| Compound | Symmetry | System | Method | Remark | Substitution energy [eV] |
|---|---|---|---|---|---|
| Ag5 Sc1 | P4/mmm, no. 123 | cadmium-for-silver substitution (Cd_{Ag}) (next to 10 Ag), 1 out of 20 | PBEsol | - | -0.33 |
| Al2 In6 P5 Sb3 | Pm, no. 6 | cadmium-for-indium substitution (Cd_{In}) (site 5 of 6), 1 out of 12 | HSE06 | - | 0.41 |
| TiTaNbMo6 | Fmm2 | Hf substituting for Nb, 1 in 4 | optB88-vdW | doubtful: it includes the strain energy of another functional's geometry | 0.30 |
| B2 Fe1 W2 | P4/mbm, no. 127 | aluminum-for-boron substitution (Al_{B}), 1 out of 12 | r2SCAN | - | 2.98 |